First-principles data

the dissociation of adsorbed HCHO into CH2* and O* on Ru(0001) carrying 0.6 p-cymene per nm² (1.59 nm² cell, cymene: p-cymene) was studied in rev-vdW-DF2 (remark: this method missed its lab check on clean surfaces' barriers; any barrier to entering the layer is left out), where its transition-state energy relative to the gas-phase reactant equals -0.52 eV.